Simulation summary

The reaction O-H* + SiMeCl3 → O-SiMeCl2* + HCl (first ligand exchange) on (101)-oriented alpha-cristobalite SiO₂ with a silanol number of 4.9 OH/nm2 (all single silanols) (lateral cell size 1.63 nm²) was studied in RPBE//r²SCAN+rVV10 (remark: not checked against measurements), where its adsorption energy before reaction (negative if bound) equals 0.15 eV, its reaction energy (from the separated reactants to the separated products) equals -0.07 eV, its reaction energy (from the separated reactants to the separated products, at the best site found) equals -0.07 eV, its reaction energy (from the separated reactants to the adsorbed products, before desorption) equals -0.15 eV and its desorption energy of the gaseous product equals 0.08 eV.
The reaction GeH4(g) → GeH3* + H* (dissociative adsorption) at two neighbouring rebonded atoms at a step's foot (bare Si and bare Si) on otherwise H-covered Si(001)-2×1 with rebonded SB steps (4.73 nm² cell) was studied in HSE06-D3(BJ)//r²SCAN+rVV10 (remark: not checked against measurements), where its adsorption energy before reaction (negative if bound) equals -0.27 eV and its reaction energy (from the separated reactants to the product, at the best site found) equals -2.75 eV.